{"formula": "ScMg2Pd2Zn2", "sg": "C2/m", "xc": "r2SCAN", "electrons per atom (filled shells, Sc 3d)": 1.9, "band centre from the Fermi level (filled shells, Sc 3d) [eV]": -2.39, "electrons per atom (filled shells, Pd 4d)": 9.5, "band centre from the Fermi level (filled shells, Pd 4d) [eV]": -3.54, "electrons per atom (filled shells, Zn 3d)": 10, "band centre from the Fermi level (filled shells, Zn 3d) [eV]": -7.58}
{"formula": "ZrMo2O8", "sg": "Pmn2_1", "xc": "r2SCAN", "electrons per atom (filled shells, Zr 4d)": 1.6, "band centre from the valence band top (filled shells, Zr 4d) [eV]": -3.00, "electrons per atom (filled shells, Mo 4d)": 3.4, "band centre from the valence band top (filled shells, Mo 4d) [eV]": -3.56, "electrons per atom (filled shells, O 2p)": 4.7, "band centre from the valence band top (filled shells, O 2p) [eV]": -1.87}